Simulation summary

| compound | space group | functional | computed smallest valence-to-conduction band separation at the same k-point [eV] |
|---|---|---|---|
| CaAgI3 | R-3c | DFT-HSE06 | 4.15 |